We ran ensemble Monte Carlo (on r2SCAN's valleys corrected by HSE06) on CuPt-type In0.5Ga0.5P (bands: hse06, direction: slowest, kelvin: 300, field: 20, length: 50) and found that its maximum electron drift velocity vd,max in the slowest transport direction is 1.54 10⁷ cm/s, its electric field at which the electron drift velocity reaches 90% of its peak, along the slowest direction is 12 kV/cm, its relative decrease in electron velocity from its peak to its value at twice the peak-velocity field (slowest direction) is 20 %, its electron drift velocity at 20 kV/cm along the slowest direction is 1.53 10⁷ cm/s, its average energy per electron under a 20 kV/cm field along the slowest transport direction is 0.143 eV and its average electron velocity over the first 50 nm at 20 kV/cm along the slowest direction is 1.35 10⁷ cm/s.